{"formula": "SnSiO₄", "sg": "P4̄2₁m", "xc": "PET-MAD-S 1.6+D3(BJ) (machine-learned potential)", "shear modulus (VRH average) [GPa]": 139.7, "Young's modulus E in the Hill approximation [GPa]": 352.0, "stiffness matrix element C11 [GPa]": 318.7, "stiffness matrix element C12 [GPa]": 182.7, "stiffness matrix element C13 [GPa]": 166.6, "stiffness matrix element C33 [GPa]": 592.7}
{"formula": "AlCu", "sg": "P4/mmm", "case": "ε_[110] = -1.5%, uniaxial", "xc": "EAM (force field)", "remark": "doubtful: it relaxed to a cell whose proportions differ from the given one's by over 8%", "strain energy E_s [meV atom⁻¹]": 0.947, "uniaxial stress (tension positive) [GPa]": -1.580}
{"formula": "SnGeSSe", "case": "2D form, biaxial in-plane strain ε = +2%", "xc": "PBEsol", "strain energy E_s [meV atom⁻¹]": 5.605, "avg. in-plane σ_2D (tension > 0) [N/m]": 1.042}
{"formula": "alpha-mercury sulfide", "xc": "r2SCAN", "stiffness matrix element C33 [GPa]": 42.09, "stiffness matrix element C44 [GPa]": 15.08, "ν_VRH": 0.237, "aggregate compressional wave velocity V_P [km s⁻¹]": 2.071, "aggregate shear-wave velocity V_S [km s⁻¹]": 1.216, "elastic Debye temperature θ_D [K]": 136.4, "observed": "C33 48.6 GPa (α (cinnabar)), C44 21.4 GPa (α (cinnabar), single crystal, constant electric field), longitudinal speed of sound 2.4 km/s (cinnabar), transverse speed of sound 1.27 km/s (cinnabar); HgS (phase not stated): Debye temperature 152 K (calorimetric, extrapolated to 0 K)"}
{"formula": "zirconium ditelluride", "case": "2D form", "xc": "rSCAN", "E_vac − E_F [eV]": 5.0}
{"formula": "IrSi₂", "sg": "Fm3̄m", "case": "ε_[001] = +2.4%, uniaxial", "xc": "PET-OMAD-S (machine-learned potential)", "wavenumber of the lowest-lying optical phonon at the Brillouin zone centre (negative if imaginary) [cm⁻¹]": 261.0}
{"formula": "NaLiSiH6", "sg": "F-43m", "xc": "PBEsol+D3(BJ)", "average electron effective mass [m₀]": 0.48}
{"formula": "BaCuNiSb₂", "sg": "I4̄m2", "case": "cell parameters taken from BaCuNiAs₂", "xc": "PBEsol", "density of states N(E) averaged over approximately E_F ± 0.2 eV [states/eV per atom]": 0.397}